Calculated properties

When La diffusion along the coincidence interface of Rh(111) with Al-terminated α-Al2O3(0001) (near-coincidence 3:1 cell, rotated through 30°, Al2O3 layer under -2.2% and -2.2% in-plane strain) is calculated with RPBE (remark: the same calculation in r2SCAN missed its lab check; an idealized interface; the cell's two interfaces act on each other across the thin layer), the activation energy for migration of the La–vacancy pair on Rh sites along [-101] is 2.41 eV and the activation energy for migration of the La–vacancy pair on Rh sites along [1-21] is 2.41 eV.